Simulation summary

DFT (r2SCAN) run on Sc2MgO (R-3m), (10-14)-oriented surface (remark: on (10−14), nearest to Mg and Sc) finished: H2O dissociation barrier relative to the adsorbed molecule at the r2SCAN level = 0.09 eV, transition-state energy ETS for dissociative adsorption of H2O (r²SCAN) = -0.73 eV, DFT-r2SCAN energy of side-by-side H2O dissociation products = -3.15 eV
DFT (r2SCAN) run on AuSbTe (C2/c) finished: cell volume per atom = 28.4 Å3/atom